{"formula": "ordered AlSb0.5P0.5", "sg": "No. 122", "case": "point defect Zn_Al", "xc": "r²SCAN+rVV10, against HSE06's band edges", "zinc acceptor ionization energy [eV]": 0.16, "trap depth of the deepest defect level, relative to the nearest band edge [eV]": 0.16}
{"formula": "Al2Te2Se", "sg": "No. 44", "case": "point defect Zn_Al", "xc": "r²SCAN+rVV10, against HSE06's band edges", "zinc acceptor ionization energy [eV]": 0.64, "trap depth of the deepest defect level, relative to the nearest band edge [eV]": 0.64}